Relaxed structures from a DFT study of Cu on Ga's site at the Ga core of the 30° Shockley partial in GaP (F-43m)

They can include metastable forms and reference structures, such as a clean host or a free molecule. Learned potentials proposed many of the starting structures, and made any amorphous part.

The defect in the dipole's cell (CuGa287P288), relaxed in r2SCAN:
576
Lattice="20.6184 -18.908 0.9328 19.5518 18.908 -0.8187 0 0 15.4207" pbc="T T T"
P 12.016 9.057 -0.359
Ga 27.621 9.826 -0.27
P 16.533 5.9 -0.182
Ga 25.439 6.67 -0.193
P 18.741 9.034 -0.162
P 25.411 9.028 -0.198
Ga 14.261 9.832 -0.237
Ga 20.969 9.815 -0.152
P 14.294 12.199 -0.229
Ga 16.597 3.543 -0.116
Ga 23.285 3.528 -0.093
P 23.221 5.886 -0.146
Ga 18.766 6.675 -0.149
P 20.972 12.175 -0.117
Ga 16.537 12.971 -0.131
Ga 23.192 12.959 -0.142
P 23.216 15.319 -0.068
Ga 14.626 0.399 0.049
P 16.613 15.331 -0.033
Ga 18.847 16.132 -0.016
P 12.471 -0.441 0.14
Ga 25.825 -2.749 0.217
P 30.474 -3.374 0.312
Ga 12.494 -2.809 0.279
Ga 30.418 -5.758 0.431
Ga 10.317 -6.062 0.456
P 10.347 -3.746 0.46
P 8.071 -6.74 0.575
Ga 5.866 -2.789 0.692
Cu 32.701 -2.702 0.803
P 5.91 -0.411 0.827
Ga 3.762 0.427 0.934
P 39.648 -0.407 1.07
Ga 37.442 0.39 1.134
P 4.062 2.776 1.16
Ga 6.332 3.55 1.22
P 6.39 5.914 1.316
P 32.837 -0.461 1.366
Ga 33.161 3.592 1.467
P 33.2 5.944 1.492
Ga 8.644 6.68 1.491
Ga 10.901 9.901 1.534
P 9.216 -0.602 1.618
P 10.986 2.701 1.622
P 30.957 2.868 1.624
P 13.161 5.9 1.649
Ga 28.758 6.724 1.618
P 28.743 9.071 1.637
Ga 13.213 3.537 1.727
P 26.558 5.899 1.727
Ga 15.4 6.685 1.73
P 15.387 9.05 1.703
Ga 24.302 9.81 1.738
P 17.722 2.748 1.835
P 24.403 2.745 1.838
Ga 19.947 3.53 1.845
Ga 26.613 3.537 1.78
P 19.884 5.888 1.787
Ga 22.109 6.67 1.782
P 22.081 9.029 1.772
Ga 17.626 9.823 1.763
P 17.644 12.184 1.799
P 24.297 12.169 1.768
Ga 19.873 12.971 1.821
P 28.877 -0.381 1.886
Ga 24.533 0.385 1.931
P 19.927 15.333 1.908
Ga 22.151 16.132 1.889
P 15.648 -0.4 2.03
P 22.32 -0.405 1.967
Ga 11.306 0.377 1.994
Ga 17.859 0.392 1.987
P 18.015 -16.148 2.139
Ga 20.236 -15.345 2.099
P 20.231 -3.546 2.103
Ga 15.777 -2.759 2.132
Ga 22.456 -2.762 2.102
P 20.298 -12.984 2.172
Ga 15.863 -12.19 2.233
Ga 22.529 -12.195 2.177
P 22.552 -9.833 2.201
Ga 18.088 -9.048 2.207
Ga 24.789 -9.047 2.239
P 18.066 -6.689 2.188
P 24.784 -6.685 2.209
Ga 20.29 -5.904 2.169
P 13.572 -3.563 2.224
P 26.988 -3.527 2.177
Ga 29.239 -2.701 2.17
P 15.867 -9.833 2.252
Ga 13.613 -5.924 2.266
Ga 27.023 -5.886 2.268
Ga 9.192 -2.891 2.312
Ga 30.935 0.606 2.284
P 29.288 -9.844 2.377
Ga 11.419 -9.081 2.379
P 11.405 -6.73 2.404
P 31.538 -6.616 2.399
Ga 6.959 -5.962 2.516
Ga 33.78 -5.816 2.569
P 6.977 -3.609 2.566
P 33.884 -3.408 2.641
Ga 7.218 0.394 2.633
Ga 36.144 -2.754 2.84
P 2.738 -0.406 2.867
Ga 0.54 0.406 2.926
P 36.348 -0.397 3.055
P 7.501 2.715 3.135
Ga 34.146 0.38 3.159
P 34.253 2.765 3.356
Ga 32.096 6.714 3.439
Ga 9.781 3.455 3.474
P 9.777 5.847 3.45
P 29.858 6.012 3.546
Ga 12.013 6.683 3.547
P 12.013 9.067 3.49
Ga 29.884 3.686 3.56
Ga 27.633 9.831 3.583
Ga 14.249 9.868 3.599
P 14.267 12.256 3.607
P 14.348 2.745 3.697
P 27.723 2.755 3.703
Ga 16.586 3.533 3.742
P 16.527 5.895 3.672
P 23.229 5.889 3.707
Ga 18.762 6.673 3.707
Ga 25.447 6.68 3.659
P 18.743 9.034 3.692
P 25.418 9.038 3.656
Ga 20.972 9.818 3.703
P 20.984 12.181 3.737
Ga 16.523 12.984 3.721
Ga 23.208 12.97 3.713
Ga 27.795 0.372 3.829
P 21.073 2.743 3.781
Ga 23.288 3.529 3.76
P 16.596 15.342 3.836
P 23.261 15.335 3.786
P 19.001 -0.402 3.905
P 25.599 -0.405 3.9
Ga 14.473 0.394 3.928
Ga 21.209 0.386 3.886
Ga 18.83 16.137 3.851
P 21.336 -16.135 4.021
Ga 23.574 -15.337 4.028
P 23.593 -3.548 4.049
Ga 19.114 -2.76 4.022
P 12.23 -0.417 4.038
Ga 16.911 -15.348 4.084
P 16.965 -12.984 4.146
P 23.644 -12.976 4.108
Ga 19.187 -12.195 4.108
P 19.201 -9.833 4.131
Ga 21.429 -9.048 4.125
P 21.413 -6.688 4.104
Ga 16.953 -5.909 4.117
Ga 23.647 -5.906 4.123
P 16.9 -3.55 4.055
Ga 12.44 -2.772 4.139
Ga 25.828 -2.755 4.074
Ga 25.887 -12.192 4.167
P 25.921 -9.826 4.18
Ga 14.759 -9.056 4.191
P 14.738 -6.7 4.178
P 28.181 -6.653 4.223
P 30.457 -3.422 4.201
P 12.547 -9.85 4.276
Ga 28.165 -9.031 4.279
Ga 10.262 -5.905 4.32
Ga 30.424 -5.808 4.304
P 10.223 -3.513 4.33
P 8.063 -6.722 4.431
Ga 5.939 -2.789 4.542
Ga 32.749 -2.697 4.617
P 6.191 -0.421 4.636
Ga 3.944 0.399 4.756
Ga 30.998 0.631 4.754
P 39.59 -0.403 4.944
Ga 37.393 0.409 5.021
P 4.092 2.762 5.006
P 33.056 -0.393 5.112
Ga 6.348 3.536 5.061
P 6.397 5.903 5.16
Ga 33.184 3.61 5.305
P 33.209 5.957 5.35
Ga 8.645 6.671 5.341
P 30.986 2.878 5.444
Ga 10.895 9.876 5.396
P 10.942 2.677 5.501
P 13.148 5.886 5.505
Ga 28.754 6.731 5.498
P 15.375 9.057 5.542
P 28.743 9.076 5.5
Ga 13.192 3.515 5.59
Ga 26.604 3.542 5.617
P 19.886 5.888 5.64
P 26.554 5.904 5.583
Ga 15.388 6.685 5.575
Ga 22.11 6.668 5.634
P 22.08 9.027 5.626
Ga 17.619 9.822 5.612
Ga 24.3 9.806 5.594
P 17.638 12.184 5.645
P 24.292 12.163 5.629
P 29.053 -0.339 5.734
P 17.727 2.748 5.684
P 24.396 2.746 5.694
Ga 19.951 3.53 5.697
Ga 19.872 12.97 5.67
Ga 22.157 16.137 5.731
P 15.669 -0.405 5.826
P 22.297 -0.407 5.839
Ga 17.874 0.392 5.806
Ga 24.5 0.386 5.814
P 19.931 15.332 5.756
P 18.004 -16.134 6.001
Ga 20.23 -15.338 5.96
P 20.296 -12.978 6.028
Ga 22.526 -12.187 6.034
P 18.066 -6.686 6.048
Ga 20.29 -5.904 6.027
P 13.575 -3.569 6.045
P 20.231 -3.545 5.963
P 27.003 -3.515 6.034
Ga 15.779 -2.764 5.97
Ga 22.456 -2.763 5.959
Ga 11.175 0.367 6.043
Ga 15.87 -12.181 6.089
P 15.871 -9.825 6.112
P 22.553 -9.826 6.057
Ga 18.091 -9.044 6.065
Ga 24.791 -9.042 6.097
P 24.789 -6.678 6.065
Ga 13.617 -5.928 6.106
Ga 27.03 -5.88 6.126
Ga 29.246 -2.675 6.06
P 29.283 -9.856 6.232
Ga 11.42 -9.084 6.203
P 11.409 -6.734 6.196
P 31.532 -6.652 6.275
Ga 6.953 -5.973 6.383
Ga 9.159 -2.889 6.381
Ga 33.781 -5.89 6.487
P 6.952 -3.625 6.461
P 33.83 -3.529 6.591
Ga 36.092 -2.76 6.699
P 2.77 -0.4 6.658
Ga 0.566 0.405 6.737
Ga 7.084 0.41 6.689
P 36.276 -0.398 6.94
P 7.461 2.74 7.013
P 9.156 -0.596 7.065
Ga 34.066 0.422 7.08
P 34.239 2.786 7.219
Ga 9.755 3.469 7.344
P 9.765 5.852 7.31
Ga 32.089 6.722 7.296
P 12.014 9.051 7.35
Ga 29.89 3.592 7.4
P 29.872 5.95 7.398
Ga 12.008 6.674 7.406
Ga 27.623 9.825 7.441
P 14.37 2.745 7.548
P 27.706 2.772 7.548
P 16.53 5.903 7.518
Ga 25.44 6.671 7.517
P 18.739 9.035 7.544
P 25.412 9.028 7.513
Ga 14.258 9.831 7.468
P 14.285 12.198 7.484
Ga 27.874 0.418 7.627
P 21.067 2.742 7.639
Ga 16.595 3.544 7.589
Ga 23.284 3.528 7.616
P 23.222 5.887 7.564
Ga 18.764 6.676 7.558
Ga 20.968 9.815 7.556
P 20.971 12.175 7.591
Ga 16.528 12.972 7.576
Ga 23.191 12.959 7.568
P 23.214 15.319 7.646
P 25.661 -0.394 7.727
Ga 21.175 0.383 7.749
P 16.59 15.332 7.676
Ga 18.833 16.133 7.701
P 12.471 -0.442 7.85
P 18.961 -0.4 7.768
Ga 14.625 0.399 7.758
P 21.343 -16.137 7.869
Ga 16.905 -15.344 7.948
Ga 23.582 -15.341 7.872
P 16.883 -3.544 7.912
P 23.598 -3.543 7.903
Ga 19.1 -2.758 7.876
Ga 25.831 -2.747 7.925
P 16.963 -12.981 8.004
P 23.646 -12.981 7.955
Ga 19.186 -12.194 7.966
Ga 25.89 -12.206 8.016
P 19.203 -9.833 7.987
P 25.918 -9.837 8.034
Ga 14.749 -9.052 8.048
Ga 21.431 -9.047 7.982
P 14.724 -6.693 8.037
P 21.417 -6.686 7.959
Ga 16.942 -5.905 7.974
Ga 23.649 -5.902 7.977
Ga 12.494 -2.809 7.989
P 12.528 -9.829 8.133
Ga 28.161 -9.045 8.136
P 28.17 -6.667 8.084
P 30.426 -3.445 8.083
Ga 10.318 -6.064 8.168
Ga 30.41 -5.832 8.172
P 10.348 -3.747 8.171
P 8.072 -6.741 8.286
Ga 5.865 -2.79 8.405
Ga 32.69 -2.704 8.534
P 5.909 -0.412 8.539
Ga 3.76 0.424 8.647
P 39.645 -0.407 8.781
Ga 37.44 0.392 8.847
P 4.059 2.773 8.873
Ga 6.328 3.544 8.932
P 32.875 -0.365 8.966
P 6.384 5.906 9.028
Ga 33.163 3.594 9.178
P 33.201 5.944 9.205
Ga 8.639 6.666 9.204
P 9.216 -0.603 9.329
P 10.984 2.698 9.332
P 30.952 2.878 9.333
Ga 28.758 6.725 9.332
Ga 10.894 9.862 9.254
Ga 13.212 3.534 9.437
P 13.16 5.895 9.358
P 26.558 5.901 9.438
Ga 15.401 6.677 9.434
P 15.388 9.036 9.405
P 28.744 9.071 9.35
Ga 24.301 9.81 9.448
P 24.401 2.746 9.548
P 17.72 2.75 9.543
Ga 26.611 3.538 9.49
P 19.882 5.889 9.496
Ga 22.107 6.67 9.491
P 22.079 9.029 9.481
Ga 17.623 9.819 9.47
P 17.641 12.18 9.503
P 24.296 12.168 9.478
Ga 19.87 12.968 9.53
P 28.886 -0.391 9.597
Ga 24.528 0.386 9.642
Ga 19.945 3.53 9.554
P 19.914 15.329 9.621
Ga 22.143 16.13 9.601
P 15.647 -0.399 9.74
P 22.316 -0.405 9.677
Ga 11.306 0.375 9.704
Ga 17.858 0.394 9.696
Ga 20.233 -15.346 9.812
P 20.229 -3.545 9.811
Ga 15.777 -2.759 9.842
Ga 22.453 -2.762 9.808
P 18.01 -16.147 9.851
P 20.296 -12.986 9.883
Ga 15.863 -12.188 9.946
Ga 22.527 -12.198 9.888
P 22.549 -9.836 9.912
Ga 18.088 -9.047 9.917
P 18.066 -6.688 9.898
P 24.777 -6.69 9.921
Ga 20.289 -5.904 9.878
P 13.573 -3.564 9.934
P 26.97 -3.536 9.895
Ga 29.205 -2.712 9.939
P 15.868 -9.831 9.964
Ga 24.785 -9.052 9.951
Ga 13.613 -5.925 9.978
Ga 27.014 -5.897 9.986
Ga 9.193 -2.892 10.022
Ga 30.942 0.618 9.969
P 29.279 -9.862 10.092
Ga 11.421 -9.083 10.093
P 11.406 -6.731 10.116
P 31.532 -6.667 10.134
Ga 6.959 -5.963 10.226
Ga 33.785 -5.915 10.339
P 6.978 -3.61 10.277
Ga 7.217 0.392 10.345
P 33.831 -3.556 10.461
Ga 36.096 -2.79 10.551
P 2.732 -0.408 10.58
Ga 0.531 0.4 10.641
P 36.338 -0.431 10.756
P 7.499 2.711 10.846
Ga 34.143 0.339 10.874
P 34.244 2.734 11.063
Ga 9.779 3.448 11.186
P 9.773 5.837 11.163
Ga 32.099 6.703 11.155
P 12.014 9.043 11.208
Ga 29.882 3.683 11.27
P 29.858 6.008 11.261
Ga 12.011 6.667 11.262
Ga 14.261 9.815 11.321
Ga 27.633 9.83 11.294
P 14.291 12.172 11.331
P 14.348 2.744 11.408
P 27.72 2.754 11.41
P 16.526 5.892 11.382
P 23.227 5.89 11.417
Ga 18.76 6.672 11.417
Ga 25.445 6.68 11.369
P 18.741 9.033 11.401
P 25.416 9.038 11.366
Ga 20.97 9.817 11.412
P 20.983 12.179 11.445
Ga 16.524 12.963 11.434
Ga 23.207 12.968 11.422
Ga 27.792 0.371 11.537
P 21.071 2.744 11.491
Ga 16.586 3.532 11.452
Ga 23.287 3.529 11.47
P 16.563 15.321 11.548
P 23.261 15.334 11.494
P 18.999 -0.402 11.615
P 25.595 -0.407 11.606
Ga 14.473 0.393 11.639
Ga 21.206 0.386 11.596
Ga 18.805 16.124 11.565
P 21.329 -16.141 11.735
Ga 23.568 -15.341 11.74
Ga 19.112 -2.76 11.731
P 12.23 -0.418 11.749
Ga 16.898 -15.362 11.797
P 23.639 -12.981 11.819
Ga 19.181 -12.201 11.818
P 19.197 -9.838 11.842
Ga 21.425 -9.052 11.836
P 21.407 -6.692 11.815
Ga 16.953 -5.91 11.828
Ga 23.639 -5.91 11.834
P 16.899 -3.551 11.765
P 23.577 -3.552 11.758
Ga 12.441 -2.772 11.849
Ga 25.804 -2.758 11.786
P 16.96 -12.995 11.857
Ga 25.882 -12.199 11.878
P 25.914 -9.833 11.892
Ga 14.758 -9.058 11.903
P 14.738 -6.702 11.89
P 28.168 -6.667 11.939
P 30.424 -3.449 11.94
P 12.548 -9.858 11.991
Ga 28.158 -9.043 11.992
Ga 10.262 -5.906 12.031
Ga 30.411 -5.834 12.026
P 10.224 -3.513 12.041
P 8.063 -6.722 12.142
Ga 5.939 -2.79 12.251
P 6.189 -0.422 12.347
Ga 32.712 -2.774 12.43
Ga 3.942 0.397 12.467
Ga 30.999 0.598 12.455
P 39.574 -0.414 12.657
Ga 37.367 0.38 12.735
P 4.091 2.76 12.717
P 33.045 -0.45 12.82
Ga 6.347 3.534 12.771
P 6.394 5.901 12.871
Ga 33.181 3.568 13.021
P 33.21 5.926 13.066
Ga 8.643 6.667 13.052
Ga 10.892 9.869 13.107
P 10.942 2.675 13.213
P 30.98 2.849 13.151
P 13.149 5.88 13.22
Ga 28.754 6.728 13.211
P 28.742 9.074 13.212
Ga 13.192 3.511 13.303
Ga 26.603 3.542 13.326
P 26.553 5.903 13.292
Ga 15.393 6.672 13.295
Ga 22.109 6.668 13.344
P 15.384 9.036 13.267
P 22.079 9.027 13.336
Ga 17.622 9.816 13.326
Ga 24.299 9.806 13.304
P 24.291 12.162 13.339
P 29.043 -0.355 13.432
P 17.726 2.748 13.397
P 24.395 2.745 13.404
Ga 19.95 3.53 13.408
P 19.885 5.888 13.351
P 17.645 12.177 13.358
Ga 19.874 12.966 13.381
Ga 22.157 16.135 13.437
P 15.669 -0.405 13.537
P 22.296 -0.407 13.549
Ga 17.873 0.392 13.518
Ga 24.5 0.384 13.524
P 19.933 15.328 13.46
P 17.988 -16.157 13.713
Ga 20.216 -15.349 13.672
P 20.288 -12.988 13.739
Ga 22.519 -12.193 13.746
Ga 20.287 -5.907 13.738
P 20.226 -3.548 13.674
P 26.97 -3.52 13.736
Ga 15.779 -2.764 13.681
Ga 22.449 -2.764 13.671
Ga 15.866 -12.194 13.8
P 15.867 -9.835 13.824
P 22.547 -9.832 13.767
Ga 18.087 -9.05 13.776
Ga 24.785 -9.046 13.808
P 18.063 -6.691 13.759
P 24.78 -6.684 13.775
Ga 13.617 -5.929 13.817
Ga 27.018 -5.882 13.838
P 13.575 -3.569 13.756
Ga 29.209 -2.697 13.8
Ga 11.175 0.367 13.754
P 29.28 -9.861 13.943
Ga 11.419 -9.086 13.913
P 11.408 -6.736 13.906
P 31.533 -6.664 13.986
Ga 6.952 -5.973 14.093
Ga 9.159 -2.889 14.09
Ga 33.797 -5.926 14.173
P 6.952 -3.625 14.17
P 33.783 -3.601 14.403
Ga 36.045 -2.813 14.434
P 2.767 -0.401 14.367
Ga 0.562 0.402 14.444
Ga 7.085 0.411 14.398
P 36.262 -0.438 14.664
P 7.463 2.741 14.723
P 9.157 -0.596 14.775
Ga 34.037 0.314 14.827
P 34.215 2.718 14.95
P 9.767 5.855 15.021
Ga 32.088 6.715 15.002
Ga 9.757 3.471 15.055
Ga 29.891 3.578 15.107
P 29.873 5.94 15.107
Ga 12.01 6.678 15.118
Ga 27.878 0.42 15.33
P 14.372 2.745 15.261
P 21.067 2.741 15.35
P 27.704 2.772 15.256
P 25.662 -0.395 15.435
P 18.961 -0.401 15.479
Ga 21.177 0.382 15.461
P 21.343 -16.14 15.577
Ga 23.581 -15.341 15.581
P 16.882 -3.546 15.623
P 23.592 -3.544 15.615
Ga 19.1 -2.758 15.589
Ga 16.883 -15.376 15.663
P 16.952 -13.004 15.715
P 23.646 -12.98 15.665
Ga 19.176 -12.207 15.677
Ga 25.892 -12.202 15.726
P 19.198 -9.842 15.698
P 25.922 -9.831 15.744
Ga 21.426 -9.052 15.693
P 14.723 -6.696 15.747
P 21.413 -6.691 15.67
Ga 16.941 -5.907 15.684
Ga 23.646 -5.904 15.689
P 12.527 -9.834 15.842
Ga 14.748 -9.055 15.758
Ga 28.166 -9.03 15.843
P 28.18 -6.649 15.786
